Simulation summary

r2SCAN + SOC run on B3BrLa2 [No. 187], at the r2SCAN equilibrium geometry finished: average Fermi velocity = 2.44 ×10⁵ m/s
r2SCAN meta-GGA run on crystalline InGaZnO4 (R3m) at a substitutional Nb doping level of 1.4×10²¹/cm³ (In-site fraction 11.1%), host crystal with unmixed Ga and Zn layers at its undoped r2SCAN lattice constants, regularly spaced neutral dopants on sites with mirror symmetry only, without spin-orbit effects (remark: not checked against measurements; another form is close in energy, and other methods may prefer it) finished: mean energy of the second-lowest minority-spin Nb d level in the conduction band (above the valence band edge) = 4.49 eV, bottom of the second-lowest minority-spin Nb d level in the conduction band (above the valence band edge) = 4.28 eV, top of the second-lowest minority-spin Nb d level in the conduction band (above the valence band edge) = 4.68 eV, filling of the second-lowest minority-spin Nb d level in the conduction band = 0.0 %, share on Nb of the second-lowest minority-spin Nb d level in the conduction band = 56 %
r2SCAN meta-GGA run on Ga2O3 (amorphous), O atom (neighbours Ga at 1.88 Å (which has 4 O), Ga at 1.89 Å (4 O), Ga at 2.09 Å (4 O); 2.35 Å from the defect) at an O vacancy holding one H (charge 0; as H on metal; the missing O was bonded to 3 Ga; nearest metals Ga at 1.8 Å, Ga at 1.8 Å, Ga at 2.5 Å, Ga at 3.1 Å and Ga at 3.4 Å) (remark: a learned potential made the glass; this form is never the stable one in HSE06) finished: s-projected atomic spin population (PAW sphere) = 0.009 electrons, n_p↑ − n_p↓ within the atomic PAW sphere = 0.049 electrons
r2SCAN meta-GGA run on amorphous oxide with a metal composition of In:Ga:Zn = 5:1:3, In atom (neighbours O at 2.07, 2.13, 2.20, 2.24 and 2.29 Å; H at 1.96 Å; nearest metal Zn at 3.02 Å; 1.96 Å from the defect) at interstitial H (charge 0; as H on metal; nearest metals Zn at 1.8 Å, In at 2.0 Å, In at 2.7 Å, Zn at 2.9 Å and Zn at 3.6 Å) (remark: a learned potential made the glass; the structure isn't a minimum in HSE06; this form is never the stable one in HSE06) finished: s-projected atomic spin population (PAW sphere) = -0.002 electrons, n_p↑ − n_p↓ within the atomic PAW sphere = 0.007 electrons, d-orbital spin population in the atom's PAW sphere = 0.018 electrons
RPBE run on Co [No. 194], Zn at an Co lattice site, (0001)⟨11-20⟩ edge dislocation,, dislocation with 1/3⟨11-20⟩ Burgers vector on the (0001) slip plane, line parallel to ⟨1-100⟩, supercell length 8.7 Å per defect along the line finished: shortest interatomic distance to Zn at the core = 2.48 Å, Loewdin partial charge of the zinc atom at the dislocation core = 0.88 e, m_Hirshfeld(Zn) at the dislocation core = 0.08 μB, distance from the dislocation core center to the most stable site = 3.1 Å, excess Voronoi volume of the lowest-energy site, evaluated in the undecorated dislocation core = 6.3 %
r2SCAN meta-GGA run on AlRu [No. 221], aluminum vacancy (V_Al) (remark: this method missed its lab check on diffusion in compounds; its lowest form is Ru vacancy plus Ru on Al's site; uses lower magnetic states in which it wasn't relaxed) finished: activation barrier for hopping = 2.70 eV, activation energy for diffusion (formation + migration), stoichiometric crystal at 300 °C = 5.21 eV, transition-state energy referenced to the unreconstructed defect = 1.85 eV
harmonic transition-state theory on rev-vdW-DF2 run on reaction Ta(N(CH3)2)(NH)* + H* → Ta(NH)* + HN(CH3)2* on N-terminated ε-TaN(10-11) (remark: this method missed its lab check on barriers; the saddle is only one stage's, and another may be higher; DFT didn't follow the whole path) finished: log10 of the forward rate constant in s⁻¹ at 200 °C, per site at unit coverages = -8.7, log10 of the forward rate constant in s⁻¹ at 300 °C, per site at unit coverages = -4.7, log10 of the forward rate constant in s⁻¹ at 400 °C, per site at unit coverages = -2.0, log10 of the site-normalized backward rate constant in s⁻¹ at unit coverages, 300 °C = 5.1
rev-vdW-DF2 run on Br adlayer on the mixed N/Ti-terminated TiN(100) surface, supercell area of 1.07 nm² finished: Φ at 0.9 adsorbates per nm² = 4.21 eV, mean net charge per adsorbate from Bader analysis, coverage 0.9 per nm² = -0.66 e, Φ at 1.9 adsorbates per nm² = 4.96 eV, mean net charge per adsorbate from Bader analysis, coverage 1.9 per nm² = -0.61 e, Φ at 2.8 adsorbates per nm² = 5.49 eV, mean net charge per adsorbate from Bader analysis, coverage 2.8 per nm² = -0.58 e
vdW-DF2 run on TMI on a clean Al(111) surface, coverage 0.91 per nm², reacted: split into InC2H6 (on Al) and CH3 (on Al), 1 In-C bond opened (remark: the same calculation in r2SCAN+rVV10 missed its lab check; other products may be lower) finished: reactive adsorption energy E_ads vs. gas-phase adsorbate (more negative = stronger binding) = -1.02 eV
ωB97M-V//ωB97X-D3(BJ) run on Mo(OAc) + rearranged OAc⁺ + 2e⁻ channel in the electron ionization of gas-phase Mo(OAc)2 (remark: not checked against measurements) finished: thermochemical threshold at 0 K = 13.14 eV
ωB97M-V//ωB97X-D3(BJ) run on gas-phase dissociation IrCp(CNMe) → IrCp + CNMe, CNMe: methyl isocyanide (remark: not checked against measurements; far from the other functionals; a ground state's spin is unsure) finished: bond cleavage energy at 0 K = 2.78 eV
PBEsol on r2SCAN geometries run on AsGa [No. 216], (111) ISF, ε_⊥ = +3% (tension positive), energies as enthalpies at the resulting constant normal stress (remark: not checked against measurements) finished: planar fault energy = 38.1 mJ/m²